First-principles data

crystal	functional	remark	result
H_i defect in amorphous In-Ga-Sn-Zn oxide (In:Ga:Sn:Zn = 2:1:1:2)	r2SCAN	a learned potential made the glass; not checked against measurements; in r2SCAN it would probably ionise first at some sites	σ(E_a,min) over sites for a single metal-to-metal H hop, q = -1 0.29 eV
F interstitial defect in amorphous Ga₂O₃	HISS	a learned potential made the glass; not checked against measurements; a lower hop is often missed; one hop doesn't show how mobile it is	site-to-site σ of the lowest single-hop barrier, F moving in charge state -1 0.47 eV
O vacancy holding two H in amorphous In-Ga oxide (In:Ga = 1:5)	HSE06 (relaxed in HSE06)	a learned potential made the glass; not checked against measurements	site-to-site spread (one standard deviation) of the lowest elementary-hop barrier from two metal-coordinated H to one metal-coordinated H plus a hydroxyl in the 0 charge state 0.33 eV
an O vacancy in amorphous InGaZnO4 (cooled at 270 K/ps)	DD-PBE0	a learned potential made the glass; not checked against measurements	σ(E_m,min) over sites, single vacancy hop, q = +2 0.27 eV
interstitial H in amorphous In-Sn oxide (In:Sn = 9:1)	HSE06 (relaxed in HSE06)	a learned potential made the glass; not checked against measurements	SD over sites of the lowest one-hop proton transfer barrier to another O, charge state +1 0.24 eV